InGaZnO₄ (space group R3m) doped with 1.4×10²¹ cm⁻³ Re on 11.1% of the In sites, crystal with separate Ga and Zn layers, neutral dopants in a periodic supercell, undoped r2SCAN lattice parameters, without SOC by LAK on r2SCAN geometries (remark: not checked against measurements) => band centre of the majority-spin Re d states in the conduction band above the VBM 5.43 eV, majority-spin conduction-band Re d level, bottom relative to E_VBM 5.10 eV, top of the majority-spin Re d level in the conduction band above the valence band edge 5.84 eV, electron filling of the spin-majority Re d-derived level in the conduction band 0.0 %, share on Re of the majority-spin Re d level in the conduction band 35 %